First-principles data

the study of adsorption in HSE06 (starting from r2SCAN's structures) predicts that the (1 1 2) face of LiCu3 in I4/mmm has a ΔE_H* (HSE06) of -0.54 eV, a ΔE_S* (HSE06) of -1.59 eV and an E_ads(H) − E_ads(S) (HSE06) of 1.04 eV.

r2SCAN+rVV10 predicts that Rh2Sb in Pnma has a mean formation energy of a set of vacancies of 1.04 eV.